Calculated properties

L-Mg₂NF, (001) facet, 10.0 Å thick film / WC / valence band maximum below the vacuum level: 4.11 eV
Ba2Au4ZnGe3 [P-4m2], Sb substituting for Ge (4-fold site), 16.7% Sb / mBEEF / electronic DOS in a window of about ±0.4 eV centered on the Fermi energy: 0.434 states/eV per atom